Within r²SCAN, a (001) slab of fcc Ru (3.7-Å-thick slab) (remark: doubtful: it includes the strain energy of another functional's geometry) is found to have a surface energy of 3.2 J/m².

Within PBE, a (001) slab of marcasite-type CoTe2 (5.9-Å-thick slab) (remark: doubtful) is found to have a density of states within about 0.2 eV of the Fermi level of 0.606 states/eV per atom and a spin polarisation near the Fermi level of -34.22 %.

A (10-10)-cut slab of PtCuSn2 (thickness of about 11 Å, with substitution of the outermost Sn by Pb) was studied in LDA, where its work function equals 4.2 eV.

O incorporated on the N sublattice in MoN (space group P63/mmc) (on 1 of 16 sublattice sites) was studied in PBE, where its lattice constant a equals 2.862 Å, its lattice constant c equals 11.44 Å, its mean distance from the doped site to its 6 nearest neighbours equals 2.240 Å and its change in volume per atom equals 0.393 %.